Computed values

r²SCAN predicts that MoSi$_{5}$Sn$_{6}$ in P3m1 has a crystal density of 4.715 g/cm³, a ⟨d$_{NN}$⟩ of 2.613 Å, a length of lattice vector c of 21.35 Å and an average distance from the Sn site to its 4 nearest neighbors of 2.627 Å.